DFT results

Cu$_2$Pd$_4$AlMg$_9$ (P1), dopants far apart / HISS / near-Fermi-level density of states (DOS, window half-width ≈ 0.4 eV) 0.281 states/eV per atom
Sc$_4$GeSe$_3$ (I4/mmm), neutral Se vacancy defect (site 1 of 2), 32 atoms/cell / DFT-PBEsol / near-Fermi-level density of states (DOS, window half-width ≈ 0.4 eV) 0.424 states/eV per atom
Th3P4-type La$_3$Te$_4$ / DFT-HSE06 / near-Fermi-level density of states (DOS, window half-width ≈ 0.4 eV) 0.638 states/eV per atom
CoPd (P-6m2), Ni substituting for Pd (site 1 of 2), 25% Ni / MS1 / near-Fermi-level density of states (DOS, window half-width ≈ 0.4 eV) 0.701 states/eV per atom / spin polarization near E$_F$ -45.35 % / total spin magnetic moment of the cell 8.924 μB / maximum local spin moment 1.913 μB
SiC (C2), substitutional Ga on the Si site (site 2 of 3), 1/15 substitution / DFT-PBEsol / near-Fermi-level density of states (DOS, window half-width ≈ 0.4 eV) 0.175 states/eV per atom
Al$_3$Ni$_2$CoRu$_2$ (R3m), neutral Co-on-Ru antisite (8-fold site), 32 atoms/cell / DFT-r2SCAN / near-Fermi-level density of states (DOS, window half-width ≈ 0.4 eV) 0.530 states/eV per atom / spin polarization near E$_F$ -38.12 % / total spin magnetic moment of the cell 12.24 μB / maximum local spin moment 2.173 μB
Ni$_8$Si (I4/mmm) / DFT-r2SCAN / near-Fermi-level density of states (DOS, window half-width ≈ 0.4 eV) 0.961 states/eV per atom / spin polarization near E$_F$ -56.20 % / maximum local spin moment 0.555 μB
InAg$_2$ (P$\bar{6}$2m) / DFT-r2SCAN (remark: doubtful: the k-mesh, or the interpolation on it, may be too coarse) / near-Fermi-level density of states (DOS, window half-width ≈ 0.4 eV) 0.269 states/eV per atom
TaHfGe (I4/mmm), substitutional Zr on the Hf site, 25% Zr-doped / DFT-HSE06 / near-Fermi-level density of states (DOS, window half-width ≈ 0.4 eV) 0.360 states/eV per atom
Al$_2$NiPt (I$\bar{4}$m2), substitutional Ag on the Pt site, 1/9 substitution / DFT-r2SCAN / near-Fermi-level density of states (DOS, window half-width ≈ 0.4 eV) 0.234 states/eV per atom
Mo$_2$ReTi$_5$ (Pmm2) / SG4 / near-Fermi-level density of states (DOS, window half-width ≈ 0.4 eV) 1.379 states/eV per atom / Ti$_5$Mo$_3$–Ti$_5$Re$_3$ mixing energy (Pmm2 endmembers as reference) 1.336 meV/atom
TaS2 (R-3m), Bi substituting for S (site 1 of 2), 1 in 16 / mBEEF / near-Fermi-level density of states (DOS, window half-width ≈ 0.4 eV) 0.467 states/eV per atom
Nb$_5$Si$_3$ (Fmmm), substitutional Mn on the Si site (site 2 of 3), 1/12 substitution / DFT-PBEsol / near-Fermi-level density of states (DOS, window half-width ≈ 0.4 eV) 0.511 states/eV per atom / spin polarization near E$_F$ -4.80 % / total spin magnetic moment of the cell 2.516 μB / maximum local spin moment 1.944 μB
Hf$_4$S$_3$Se$_3$Te$_2$ (Cm) / r2SCAN+D3(BJ)-ATM (remark: doubtful) / near-Fermi-level density of states (DOS, window half-width ≈ 0.4 eV) 0.148 states/eV per atom
Zn$_4$Ba$_3$Si$_4$ (C2/m) / vdW-DF-cx / near-Fermi-level density of states (DOS, window half-width ≈ 0.4 eV) 0.334 states/eV per atom
TiHfN$_2$ (P6$_3$/mmc), neutral N self-interstitial, 32 atoms/cell / LAK / near-Fermi-level density of states (DOS, window half-width ≈ 0.4 eV) 0.148 states/eV per atom